{"compound": "tetragonal AuLaYZn", "space_group": "P4mm", "method": "HSE06", "elastic stiffness constant C13 [GPa]": 46.51, "elastic stiffness constant C33 [GPa]": 93.73, "elastic stiffness constant C44 [GPa]": 27.62, "Poisson's ratio from the Hill-averaged bulk and shear moduli": 0.304, "vL (polycrystal) [km s⁻¹]": 3.526, "shear sound speed (polycrystalline) [km s⁻¹]": 1.871}